Simulation summary

PBEsol predicts that ordered SnSe$_{0.75}$S$_{0.25}$ (Cm) has an E$_{form}$ of -0.34 eV atom⁻¹.